{"compound": "Rb7NbBi2Sb2", "space_group": "No. 31", "method": "r²SCAN+rVV10", "LTC in the direction of easiest heat flow at 300 K from the phonon Boltzmann equation at the r2SCAN level [W/(m K)]": 0.31}
{"compound": "Li2BaTe2", "space_group": "No. 62", "method": "evGW0 from r²SCAN", "smallest direct gap from eigenvalue self-consistent GW0 [eV]": 3.38}
{"compound": "InGeSe3", "space_group": "R-3", "method": "r²SCAN+rVV10", "Raman shift of the strongest line above 50 cm⁻¹ [cm-1]": 155, "Raman scattering efficiency of the strongest peak above 50 cm⁻¹ [10⁻⁹ per cm and steradian]": 6145.1, "total Raman scattering efficiency above 50 cm⁻¹ (excluding LO modes) [10⁻⁹ per cm and steradian]": 12300.5, "area of the most intense Raman band as a percentage of the total spectral area [%]": 50, "highest zone-centre vibrational wavenumber excluding the longitudinal-optical (LO) shift [cm-1]": 321}
{"compound": "Sc4BS3", "space_group": "No. 139", "system": "spin-orbit: if heavy", "method": "r2SCAN meta-GGA", "r2SCAN square-wire resistivity ρ (w = 8 nm, T = 300 K, any SOC correction included) [μΩ·cm]": 41.1}
{"compound": "Cs14Rb4O7", "space_group": "No. 147", "system": "(0001) surface", "method": "r²SCAN+rVV10", "specific surface energy [J/m2]": 0.06}
{"compound": "GeNbCl6F2", "space_group": "No. 12", "method": "r²SCAN+rVV10", "heat of formation [eV per atom]": -1.79}
{"compound": "GaAl6Sb7", "space_group": "No. 160", "method": "r2SCAN meta-GGA", "G-modulus [GPa]": 33, "E [GPa]": 82}
{"compound": "Y5C3", "space_group": "No. 166", "method": "r2SCAN meta-GGA", "remark": "the magnetic order is undecided", "max. atomic moment [μB]": 0.08, "saturation magnetization [T]": 0.09, "abs(P(E_F)) [%]": 47}
{"compound": "Mn7Ti2O18", "space_group": "No. 12", "method": "r²SCAN+U", "V/N [A^3/atom]": 10.0}
{"compound": "Mn3Be2Ge3", "space_group": "Cmcm", "method": "r2SCAN meta-GGA", "heat of formation [eV per atom]": 0.10}
{"compound": "BeSiO3", "space_group": "No. 72", "system": "temperature: 300", "method": "Boltzmann equation in PET-MAD, on a structure that the potential relaxed and DFT didn't", "κ_C/(κ_P + κ_C) at 300 K (phonon BTE, ML potential) [%]": 1.96, "four-phonon scattering fraction for heat-carrying phonons at 300 K (BTE, MLIP) [%]": 8.7, "Λ_50 at 300 K (phonon BTE, MLIP) [nm]": 90.7, "MLIP lattice thermal conductivity in the a direction at 300 K from the phonon BTE [W/(m K)]": 32.01, "b-axis lattice thermal conductivity at 300 K (machine-learned interatomic potential, phonon BTE) [W/(m K)]": 22.27, "κ_L along c at 300 K (MLIP-BTE) [W/(m K)]": 27.44}
{"compound": "Sc8Co7Rh", "space_group": "No. 221", "method": "DFT-LDA", "G-modulus [GPa]": 60, "E [GPa]": 158}
{"compound": "Y3Ta3NiOsIr4Sb6", "space_group": "No. 25", "system": "(010) surface, NSP calculation", "method": "r2SCAN meta-GGA", "specific surface energy [J/m2]": 1.57}
{"compound": "L12 Cu3Al", "system": "(110) surface", "method": "r2SCAN meta-GGA", "workfunction [eV]": 4.57}
{"compound": "GaHf2NbO8", "space_group": "I-42m", "system": "(001) surface", "method": "DFT (PBEsol)", "specific surface energy [J/m2]": 1.06}
{"compound": "Mg2SnO4", "space_group": "P4122", "method": "r2SCAN meta-GGA", "bulk modulus K [GPa]": 147}
{"compound": "Ag2CdNiO4", "space_group": "No. 13", "system": "temperature: 600, bands: hse06, carriers: electrons, doping: 19", "method": "r²SCAN's bands fitted to HSE06's (with spin-orbit coupling)", "input bandgap (HSE06+SOC) [eV]": 1.09}
{"compound": "Ba2GeO4", "space_group": "No. 14", "system": "temperature: 300", "method": "Boltzmann equation in the hybrid HSE06", "HSE06 lattice thermal conductivity κ_lat at 300 K, averaged over x, y and z [W/(m K)]": 1.02, "lattice contribution to the thermal conductivity at 300 K, minimized over direction (Boltzmann equation, HSE06 hybrid functional) [W/(m K)]": 0.85, "κ_L,max/κ_L,min at 300 K (HSE06, BTE)": 1.52, "average phonon linewidth-to-frequency ratio at 300 K from the Boltzmann transport equation with HSE06 [%]": 5.39, "proportion of lattice thermal conductivity due to interband phonon tunnelling at 300 K (Boltzmann transport, HSE06) [%]": 36.43}
{"compound": "Bi3Sb", "space_group": "Im-3m", "method": "r²SCAN+rVV10", "V/N [A^3/atom]": 32.7}
{"compound": "Pb4TeF6", "space_group": "No. 166", "method": "r²SCAN+rVV10", "V/N [A^3/atom]": 20.1}
{"compound": "Cs2MgHgBr6", "space_group": "No. 225", "method": "r²SCAN+rVV10", "calculated energy gap [eV]": 1.19}
{"compound": "ScPtAs", "space_group": "F-43m", "method": "r2SCAN meta-GGA", "G-modulus [GPa]": 51, "E [GPa]": 134}
{"compound": "Ca2Be3N3F", "space_group": "No. 64", "method": "HSE06 hybrid DFT", "calculated energy gap [eV]": 3.76}
{"compound": "Ta4O", "space_group": "No. 139", "system": "(101) surface", "method": "DFT (PBEsol)", "workfunction [eV]": 4.45}